Within r2SCAN+rVV10, Sn(100) bonded to Hf-terminated SrHfO₃(101) (orthorhombic perovskite type) (remark: this method failed a lab check: a work of adhesion's change between two substrates) is found to have a work of separation of 0.660 J/m², a work of adhesion (at most twice the metal's surface energy) of 0.659 J/m² and a contact angle of 83.7 degrees.